{"compound": "hydroxylated (0001) surface of α-Al2O3 with a bridging OH density of 15.3 nm⁻²", "system": "Al atom (in C4H10AlO3; bonded to 2 C and O, and to 2 O of the surface) of the adsorbed product of the step O-AlEt2* + O3 → O-AlEt(CH2CH2-OOOH)* (earlier: AlEt3 monomer binds at O-H and loses Et as C2H6), adsorption density 0.73 nm⁻²", "method": "HSE06 ΔSCF on r2SCAN+rVV10 geometries", "remark": "not checked against measurements; the product may have lower forms", "Al 2p3/2 binding energy shift with respect to Al bound to 3 C in gas-phase triethylaluminum [eV]": -1.72}
{"compound": "(0001) surface of AlN with three fluorine atoms for every four outermost aluminum atoms", "system": "surface Al atom (bonded to 3 N, and to O of the adsorbate; 1.8 Å below the adsorbate-free surface's top heavy atom) beside intact adsorbed H2O, adsorption density 1.00 nm⁻²", "method": "PBEsol ΔSCF on r2SCAN+rVV10 geometries", "remark": "its lab check passed, but had no case like this; the slab has an unscreened polarization field; the slab's own field lowers the top's lines by roughly 0.55 eV against the substrate's; a bond of the surface opens", "Al 2p3/2 BE shift from the substrate signal [eV]": 0.27}